Simulation summary

harmonic transition-state theory on optB88-vdW//rev-vdW-DF2 run on the reaction cyclo[C(CHC)CCHCHCH]* → cyclo[C(CHC)CCCHCH]* + H* on Ru(0001) (remark: the same calculation in rev-vdW-DF2 missed its lab check on barriers) finished: log10 of the rate constant of the forward reaction in s⁻¹ at 200 °C = 6.3, log10 of the rate constant of the forward reaction in s⁻¹ at 300 °C = 7.4, log10 of the rate constant of the forward reaction in s⁻¹ at 400 °C = 8.2, common logarithm of the rate constant of the back reaction in s⁻¹ per site, at 300 °C and unit coverages = 7.9
harmonic transition-state theory on rev-vdW-DF2 run on the reaction MoCp2* + O* → Mo(cyclo[CCHCHCHCH])(Cp)* + OH* on Mo(321) (remark: this method missed its lab check on barriers; the barrier may be far too high, as the path may not begin at the reactant's lowest pose) finished: log10 of the forward rate constant in site⁻¹ s⁻¹ at 200 °C and unit coverages = -2.0, log10 of the forward rate constant in site⁻¹ s⁻¹ at 300 °C and unit coverages = 0.6, log10 of the forward rate constant in site⁻¹ s⁻¹ at 400 °C and unit coverages = 2.4, common logarithm of the rate constant of the back reaction in s⁻¹ per site, at 300 °C and unit coverages = 2.1